Q: What does PBEsol on HSE06 geometries give for interstitial H (charge -1; 2.3 Å into the amorphous SiO2 from the interface; nearest its centre are H at 0.0 Å, Si at 1.5 Å and O at 2.4 Å) in a stack of amorphous SiO2 with an amorphous HfO2 overlayer (remark: atoms' shifts narrowly missed their lab check; one small model of the interface)?
A: The initial-state O 1s XPS shift produced by the defect at a single atomic site 2.7 Å from its center is -0.47 eV, the initial-state O 1s XPS shift produced by the defect at a single atomic site 2.8 Å from its center is -0.23 eV, the initial-state Si 2p XPS shift produced by the defect at a single atomic site 2.8 Å from its center is -0.86 eV, the initial-state Si 2p XPS shift produced by the defect at a single atomic site 3.0 Å from its center is -0.13 eV, the initial-state O 1s XPS shift produced by the defect at a single atomic site 3.1 Å from its center is -0.23 eV and the initial-state Si 2p XPS shift produced by the defect at a single atomic site 3.1 Å from its center is -0.38 eV.

Task: estimate the PBEsol on HSE06 geometries result for a Si vacancy (charge +1; spin moment 1 μB; 0.6 Å into the Si from the interface; nearest its centre are O at 1.8 Å, Si at 1.8 Å and O at 1.8 Å) in a stack of SiO2 on Si(001) (model 3) (remark: atoms' shifts narrowly missed their lab check; one small model of the interface; includes a wider rearrangement of the stack; atoms move off their sites; not converged with the cell's size).
Answer: defect-induced O 1s core-level binding energy shift (initial-state approximation, single atom at 1.8 Å from the defect centre, lower-valued of 2 groups there) 0.27 eV, defect-induced ΔEB(O 1s) (initial state, one atom 1.8 Å from the defect center, higher of 2 distinct values there) 0.34 eV, initial-state Si 2p XPS shift produced by the defect at a single atomic site 1.8 Å from its center 2.11 eV, initial-state Si 2p XPS shift produced by the defect at a single atomic site 2.6 Å from its center 0.51 eV, initial-state Si 2p XPS shift produced by the defect at a single atomic site 3.0 Å from its center -0.01 eV and defect-induced Si 2p core-level binding energy shift (initial-state approximation, single atom at 3.1 Å from the defect centre, lower-valued of 2 groups there) 0.35 eV

Q: What does PBEsol on HSE06 geometries give for interstitial C (charge 0; 0.8 Å into the amorphous SiO2 from the interface; nearest its centre are C at 0.0 Å, O at 1.2 Å and C at 1.5 Å) in a stack of SiO2/4H-SiC(11-20) stack (remark: atoms' shifts narrowly missed their lab check; one small model of the interface; atoms move off their sites)?
A: The initial-state O 1s XPS shift produced by the defect at a single atomic site 2.9 Å from its center is 0.03 eV, the initial-state C 1s XPS shift produced by the defect at a single atomic site 3.0 Å from its center is 0.03 eV, the initial-state O 1s XPS shift produced by the defect at a single atomic site 3.0 Å from its center is 0.01 eV, the initial-state Si 2p XPS shift produced by the defect at a single atomic site 3.1 Å from its center is 0.21 eV, the initial-state O 1s XPS shift produced by the defect at a single atomic site 3.3 Å from its center is -0.10 eV and the defect-induced Si 2p core-level binding energy shift (initial-state approximation, single atom at 3.6 Å from the defect centre, lower-valued of 2 groups there) is -0.04 eV.